DFT results

| compound | symmetry | functional | remark | result | experimental value |
|---|---|---|---|---|---|
| Rh2Si | Pnma | DFT (r2SCAN) | - | ε″ (interband, 3 eV) 14; ε″ (interband, 5 eV) 8.0 | - |
| VMn₂Ga₅ | I4/mmm, tetragonal | DFT (r2SCAN) | - | principal EFG component V_zz at the V site 1.76 ×10²¹ V/m²; vanadium electric field gradient (EFG) asymmetry parameter 0.00; V quadrupolar coupling magnitude 2.22 MHz; highest zero-field quadrupole resonance frequency of the V nuclei 0.475 MHz; principal EFG component V_zz at the Mn site 4.49 ×10²¹ V/m²; manganese electric field gradient (EFG) asymmetry parameter 0.00 | - |
| HoMoC2 | Pnma | DFT (r2SCAN) | - | holmium 5d occupation number per atom 2.1; molybdenum 4d occupation number per atom 4.8; carbon 2p occupation number per atom 3.1; E_F-referenced center of mass of the occupied C 2p partial DOS -3.42 eV | - |
| Rb₂NaCrCl₆ | Fm-3m, cubic | r²SCAN+U+rVV10 | - | density-of-states mass of conduction electrons 2.0 m_e; conduction-band effective DOS at 300 K 6.9e+19 cm^-3; energy separation to the next conduction band of the same spin 0.18 eV; m_h* 2.4 m_e; density-of-states mass m_d* for holes 7.4 m_e; N_v at 300 K 5e+20 cm^-3 | - |
| SrLaAlS₄ | P2₁/m, monoclinic | DFT (r2SCAN) | elastically unstable | elastic tensor component C46 -5.9 GPa | - |
| C₁₆H₁₆HgN₂O₈S₂ | P-1, triclinic | r²SCAN+rVV10 | - | distance to the convex hull 429 meV/atom; E_coh 4.62 eV atom⁻¹; density ρ 2.30 g/cm^3; formation energy with SOC -0.173 eV atom⁻¹ | - |
| VCr₅Ga₂ | P-4m2, tetragonal | DFT (r2SCAN) | - | principal EFG component V_zz at the V site 2.58 ×10²¹ V/m²; vanadium electric field gradient (EFG) asymmetry parameter 0.00; V quadrupolar coupling magnitude 3.24 MHz; highest zero-field quadrupole resonance frequency of the V nuclei 0.695 MHz; principal EFG component V_zz at the Ga site -0.32 ×10²¹ V/m²; gallium electric field gradient (EFG) asymmetry parameter 0.85 | - |
| CsPaWO₆ | Imma, orthorhombic | DFT (r2SCAN) | - | cesium 5p occupation number per atom 6.0; centre of gravity of the occupied Cs 5p states with respect to the top of the valence band -6.76 eV; protactinium 6d occupation number per atom 1.6; centre of gravity of the occupied Pa 6d states with respect to the top of the valence band -3.02 eV; protactinium 5f occupation number per atom 1.5; centre of gravity of the occupied Pa 5f states with respect to the top of the valence band -1.76 eV | - |
| RbKMg2H6 | P4/mmm | DFT (r2SCAN) | - | cell volume per atom 13 Å³/atom | - |
| RbAg₂ReCl₈ | P-1, triclinic | r²SCAN+rVV10 | - | cell volume per atom 25 Å³/atom | - |
| CsGeON | Pca2₁, orthorhombic | DFT (r2SCAN) | - | shortest Ge–O distance 1.74 Å; shortest Ge–N distance 1.86 Å; shortest Cs–O distance 2.83 Å | - |
| SrGaGe | P3m1, trigonal | DFT (r2SCAN) | - | elastic tensor component C11 123 GPa; elastic tensor component C12 29.5 GPa; elastic tensor component C13 23.7 GPa; elastic tensor component C33 69.5 GPa; elastic tensor component C44 38.1 GPa; elastic tensor component C14 -8.9 GPa | - |
| BaGdAuSe3 | Cmcm | r²SCAN+rVV10 | - | density-of-states mass of conduction electrons 1.4 m_e; conduction-band effective DOS at 300 K 4.3e+19 cm^-3; energy separation to the next conduction band of the same spin 0.01 eV; m_h* 0.62 m_e; density-of-states mass m_d* for holes 0.71 m_e; N_v at 300 K 1.5e+19 cm^-3 | - |
| Mg14GaSn | Amm2 | DFT (r2SCAN) | - | average Ga Bader charge -1.95 e; average Sn Bader charge -2.63 e | - |
| Pt₂CdGe | Pmmn, orthorhombic | DFT (r2SCAN) | - | E_form -0.5 eV atom⁻¹ | - |
| HfMn₁₁B | P1, triclinic | DFT (r2SCAN) | - | saturation magnetic polarisation J_s 0.23 T; P(E_F) 1 % | - |
| TiTaSi | Fddd | DFT (r2SCAN) | - | product of resistivity and electron mean free path along the least favourable axis 34.1 ×10⁻¹⁶ Ω m² | - |
| Ce₃NpO₈ | R-3m, rhombohedral | DFT (r2SCAN) | - | m_n* parallel to the (001) plane 12 m_e; electron m* (∥ c) 17 m_e | - |
| KCdPdF6 | Imma | DFT (r2SCAN) | - | shortest Pd–F distance 1.95 Å; shortest Cd–F distance 2.16 Å; shortest K–F distance 2.74 Å | - |
| OsPS | P2₁/c, monoclinic | DFT (r2SCAN) | - | m_e* at 5° from the (100) plane normal 0.57 m_e; effective mass of electrons along the crystallographic b axis 1.7 m_e; effective electron mass at 5° to the c direction 2.6 m_e | - |
| FeCoAs | P-62m, hexagonal | DFT (r2SCAN) | - | 3d-projected local density of states at the Fermi level per eV per iron atom 0.39; 3d-projected local density of states at the Fermi level per eV per cobalt atom 0.34; 4s-projected local density of states at the Fermi level per eV per arsenic atom 0.011; 4p-projected local density of states at the Fermi level per eV per arsenic atom 0.057 | - |
| Al2Te2Se | Imm2 | r²SCAN+rVV10 | - | density-of-states mass of conduction electrons 0.56 m_e; conduction-band effective DOS at 300 K 1e+19 cm^-3; energy separation to the next conduction band 0.21 eV; m_h* 0.97 m_e; density-of-states mass m_d* for holes 2.2 m_e; N_v at 300 K 8.4e+19 cm^-3 | - |
| Pd₄InSb | Pnma, orthorhombic | DFT (r2SCAN) | - | cell volume per atom 17 Å³/atom | - |
| UVP | Pnma, orthorhombic | DFT (r2SCAN) | - | local magnetic moment on U 1.03 Bohr magnetons; local magnetic moment on V -0.03 Bohr magnetons | - |
| KFe₂Mo₂O₁₀H₃ | C2/m, monoclinic | r²SCAN+U | - | oxygen 2p occupation number per atom 4.9; centre of gravity of the occupied O 2p states with respect to the top of the valence band -4.24 eV; hydrogen 1s occupation number per atom 0.3; centre of gravity of the occupied H 1s states with respect to the top of the valence band -7.89 eV | - |
| Ba₂Au₄AlGe₃ | P-4m2, tetragonal | DFT (r2SCAN) | - | DOS at the Fermi level 0.41 per eV per atom | - |
| eitelite Na₂Mg(CO₃)₂ | - | DFT (r2SCAN) | - | elastic tensor component C15 5.8 GPa | - |
| Rb₃HfF₇ | Cm, monoclinic | hybrid DFT (HSE06) | - | calculated lowest direct bandgap 8.05 eV; calculated band gap including spin-orbit coupling 8.05 eV; calculated lowest direct energy gap with spin–orbit effects 8.06 eV | - |
| AgGaSnSe4 | I-4 | r²SCAN+rVV10 | - | modulus of rigidity (G) 15.9 GPa; Young's modulus E 41.4 GPa; Poisson ratio (ν) 0.30; density ρ 5.44 g/cm^3; bulk modulus (K) 34.2 GPa; universal anisotropy index A^U 1.3 | AgGaSnSe4 (tetragonal): density 5.419 g/cm³ (calculated from X-ray cell) |
| PtIn₃Ga | C2/m, monoclinic | DFT (r2SCAN) | - | DOS at the Fermi level 0.36 per eV per atom | - |
| C₃H₁₄AgClN₆OS₃ | P-1, triclinic | r²SCAN+rVV10 | - | valence-band separation E_v1 − E_v2 0.17 eV | - |
| SrPt₂Ga₂ | I4/mmm, tetragonal | DFT (r2SCAN) | - | width of the energy range where the principal components of Re ε differ in sign 0.00 eV; mean imaginary part of the interband dielectric function from 800 to 2500 nm 28 | - |